DFT results

Compound, Space group, System, Theory, Remark, Result, experiment
hexagonal ZrRuC, "P-62m, no. 189", "biaxial ε_∥ = +2.4%, (11-20) plane", BLYP, -, calculated bandgap 0.00 eV, -
TiMoS3Se, P3m1, -, PBE+D3(BJ), doubtful, electronic DOS in a window of about ±0.2 eV centered on the Fermi energy 0.269 states/eV per atom, -
wurtzite gallium(III) nitride, -, "biaxial ε_∥ = +1.5%, (0001) plane", r2SCAN+D3(BJ)-ATM, -, static ε_r 10.2, "unstrained GaN (wurtzite, P63mc): static permittivity 9"
rhombohedral Ag5As, "R32, no. 155", "biaxial ε_∥ = +0.8%, (0001) plane", PBE+D3, -, calculated bandgap 0.00 eV, -
trigonal ordered Mg0.25Cd0.5Zn0.25S, "P3m1, no. 156", -, GGA-PBEsol, -, static ε_r 8.8, -
LaLuO2S, P3m1, -, PBE0@PBE, -, calculated minimum direct band gap 5.012 eV, -
orthorhombic CoNiSi2, "Pmn21, no. 31", "(100)-plane biaxial strain: -1.5%, cell clamped out of plane", GGA-PBE, -, mean NN distance 2.258 Å; shortest Co–neighbor distance in the first coordination shell 2.271 Å; d_max from Co to its first coordination shell 2.708 Å, -
orthorhombic PbSiGe6, "Amm2, no. 38", -0.8% axial strain in the [010] direction, GGA-PBEsol, "doubtful: the k-mesh, or the interpolation on it, may be too coarse", electronic DOS in a window of about ±0.2 eV centered on the Fermi energy 0.067 states/eV per atom, -
orthorhombic barium titanium oxide, -, -, DFT-LDA, -, calculated minimum direct band gap 2.232 eV, "BaTiO3 (tetragonal, P4mm): smallest direct gap 3.13 eV (single crystal, 298 K, from k^2 extrapolation, optical absorption edge)"
cubic PbSi5N8, "F-43m, no. 216", -, GFN1-xTB (tight binding), without LO-TO splitting, highest phonon wavenumber at q = 0 (without LO–TO splitting) 833 1/cm, -
GePb5, P3m1, -, GGA-PBEsol, -, formation energy per atom 0.30 eV per atom, -
vacancy-ordered double perovskite cesium hexaiodotellurate, -, applied [110]–[001] shear of +3.6%, GGA-PBEsol, -, mean NN distance 3.181 Å; shortest Cs–neighbor distance in the first coordination shell 4.050 Å; d_max from Cs to its first coordination shell 4.161 Å, -
trigonal Cu3ZnS4, "P3m1, no. 156", -, MACE-MPA-0 (machine-learned potential), -, elastic tensor component C44 18.05 GPa; ν_VRH 0.359; longitudinal wave speed c_L in a polycrystal 4.902 km/s; transverse wave speed c_T in a polycrystalline solid 2.298 km/s; Debye characteristic temperature from elastic data 290.8 K, -
monoclinic ordered AlAs0.75Sb0.25, "Cm, no. 8", -, SevenNet-l3i5+D3(BJ) (machine-learned potential), -, Hill shear modulus 27.62 GPa; Young's modulus E in the Hill approximation 72.35 GPa, -
monoclinic WReS3Te, "P21/m, no. 11", -, DFT-LDA, -, electronic DOS in a window of about ±0.4 eV centered on the Fermi energy 0.381 states/eV per atom, -
double perovskite Sr2AlSbO6, -, at 15 GPa, GGA-PBE, -, m_e* 0.33 m0, -